{"formula": "Cm2PoO2", "sg": "I4/mmm, tetragonal", "xc": "r2SCAN meta-GGA", "electrons per atom (filled shells, Cm 6d)": 1.3, "band centre from the valence band top (filled shells, Cm 6d) [eV]": -4.02, "electrons per atom (filled shells, Cm 5f)": 7.1, "band centre from the valence band top (filled shells, Cm 5f) [eV]": -2.91, "electrons per atom (filled shells, Po 6p)": 4.5, "band centre from the valence band top (filled shells, Po 6p) [eV]": -2.11}
{"formula": "InZnV4C2", "sg": "P-6m2, hexagonal", "xc": "r2SCAN meta-GGA", "electrons per atom (filled shells, V 3d)": 3.9, "band centre from the Fermi level (filled shells, V 3d) [eV]": -2.46, "electrons per atom (filled shells, Zn 3d)": 9.9, "band centre from the Fermi level (filled shells, Zn 3d) [eV]": -6.99, "electrons per atom (filled shells, In 5s)": 1.1, "band centre from the Fermi level (filled shells, In 5s) [eV]": -6.31}
{"formula": "RaPa(PO4)2", "sg": "C2/c", "xc": "r2SCAN meta-GGA", "electrons per atom (filled shells, Pa 6d)": 1.4, "band centre from the valence band top (filled shells, Pa 6d) [eV]": -7.02, "electrons per atom (filled shells, Pa 5f)": 1.7, "band centre from the valence band top (filled shells, Pa 5f) [eV]": -2.02, "electrons per atom (filled shells, P 3p)": 1.0, "band centre from the valence band top (filled shells, P 3p) [eV]": -8.17}
{"formula": "Ga3PdY4", "sg": "Pmm2, orthorhombic", "xc": "r2SCAN meta-GGA", "electrons per atom (filled shells, Y 4d)": 1.9, "band centre from the Fermi level (filled shells, Y 4d) [eV]": -1.67, "electrons per atom (filled shells, Pd 4d)": 9.2, "band centre from the Fermi level (filled shells, Pd 4d) [eV]": -3.38, "electrons per atom (filled shells, Ga 4s)": 1.1, "band centre from the Fermi level (filled shells, Ga 4s) [eV]": -6.23}
{"formula": "Pa2Li3KSe6", "sg": "C2/m, monoclinic", "xc": "r2SCAN+rVV10", "electrons per atom (filled shells, K 3p)": 6.0, "band centre from the valence band top (filled shells, K 3p) [eV]": -13.96, "electrons per atom (filled shells, Pa 6d)": 2.4, "electrons per atom (filled shells, Pa 5f)": 1.8, "band centre from the valence band top (filled shells, Pa 5f) [eV]": -1.02, "electrons per atom (filled shells, Se 4p)": 4.7}
{"formula": "Bi4PtRh3", "sg": "P2/m, monoclinic", "xc": "r2SCAN meta-GGA", "electrons per atom (filled shells, Bi 6p)": 3.0, "band centre from the Fermi level (filled shells, Bi 6p) [eV]": -3.70}
{"formula": "SnTa4C2As", "sg": "P-6m2, hexagonal", "xc": "r2SCAN meta-GGA", "electrons per atom (filled shells, Ta 5d)": 4.0, "band centre from the Fermi level (filled shells, Ta 5d) [eV]": -3.89, "electrons per atom (filled shells, Sn 5s)": 1.4, "band centre from the Fermi level (filled shells, Sn 5s) [eV]": -8.31, "electrons per atom (filled shells, Sn 5p)": 2.8, "band centre from the Fermi level (filled shells, Sn 5p) [eV]": -3.95}
{"formula": "LaYbSe3", "sg": "Cmcm", "xc": "r2SCAN+rVV10", "electrons per atom (filled shells, La 5d)": 1.8, "electrons per atom (filled shells, La 4f)": 0.2, "band centre from the Fermi level (filled shells, La 4f) [eV]": -1.35, "electrons per atom (filled shells, Yb 5d)": 2.0, "electrons per atom (filled shells, Yb 4f)": 13.3, "band centre from the Fermi level (filled shells, Yb 4f) [eV]": -1.45}
{"formula": "Tl3NpSb2Te6", "sg": "C2/m", "xc": "r2SCAN+rVV10", "electrons per atom (filled shells, Tl 6s)": 1.9, "band centre from the valence band top (filled shells, Tl 6s) [eV]": -5.11, "electrons per atom (filled shells, Tl 6p)": 1.1, "electrons per atom (filled shells, Np 6d)": 2.0, "electrons per atom (filled shells, Np 5f)": 4.2, "band centre from the valence band top (filled shells, Np 5f) [eV]": -0.68}
{"formula": "TlGdSe2O8", "sg": "P-3m1, trigonal", "xc": "r2SCAN meta-GGA", "electrons per atom (filled shells, Tl 6s)": 2.0, "band centre from the valence band top (filled shells, Tl 6s) [eV]": -1.61, "electrons per atom (filled shells, Tl 6p)": 0.4, "band centre from the valence band top (filled shells, Tl 6p) [eV]": -2.01, "electrons per atom (filled shells, Gd 5d)": 1.1, "band centre from the valence band top (filled shells, Gd 5d) [eV]": -3.32}
{"formula": "YCoGa3Ge", "sg": "I4mm", "xc": "r2SCAN meta-GGA", "electrons per atom (filled shells, Ga 4p)": 2.0, "band centre from the Fermi level (filled shells, Ga 4p) [eV]": -3.85, "electrons per atom (filled shells, Ge 4s)": 1.3, "band centre from the Fermi level (filled shells, Ge 4s) [eV]": -8.70, "electrons per atom (filled shells, Ge 4p)": 2.8, "band centre from the Fermi level (filled shells, Ge 4p) [eV]": -3.23}
{"formula": "RhLi2F6", "sg": "P42/mnm, tetragonal", "xc": "r2SCAN meta-GGA", "electrons per atom (filled shells, Rh 4d)": 6.6, "band centre from the valence band top (filled shells, Rh 4d) [eV]": -3.39, "electrons per atom (filled shells, F 2p)": 5.6, "band centre from the valence band top (filled shells, F 2p) [eV]": -3.81}
{"formula": "Sc4BBr2Cl3", "sg": "C2/m", "xc": "r2SCAN meta-GGA", "electrons per atom (filled shells, Sc 3d)": 1.7, "band centre from the Fermi level (filled shells, Sc 3d) [eV]": -2.72, "electrons per atom (filled shells, B 2p)": 2.8, "band centre from the Fermi level (filled shells, B 2p) [eV]": -1.84, "electrons per atom (filled shells, Br 4p)": 5.4, "band centre from the Fermi level (filled shells, Br 4p) [eV]": -5.73}
{"formula": "Co2YLaSi4", "sg": "Amm2, orthorhombic", "xc": "r2SCAN meta-GGA", "electrons per atom (filled shells, Co 3d)": 8.0, "band centre from the Fermi level (filled shells, Co 3d) [eV]": -1.65, "electrons per atom (filled shells, Si 3p)": 2.9, "band centre from the Fermi level (filled shells, Si 3p) [eV]": -3.36}
{"formula": "SnNaSb", "sg": "P63mc, hexagonal", "xc": "r2SCAN+rVV10", "electrons per atom (filled shells, Sb 5p)": 3.6, "band centre from the Fermi level (filled shells, Sb 5p) [eV]": -2.95}
{"formula": "MoCs2I2Cl4", "sg": "I4/mmm, tetragonal", "xc": "r2SCAN+U+rVV10", "electrons per atom (filled shells, Cl 3p)": 5.5, "band centre from the valence band top (filled shells, Cl 3p) [eV]": -2.64}